Computed values

| formula | symmetry | case | method | RMS displacement of Sr along one axis at 298 K (r2SCAN+U) [angstrom] |
|---|---|---|---|---|
| scheelite-type SrMoO4 | I41/a | element: Sr | r2SCAN+U, harmonic | 0.086 |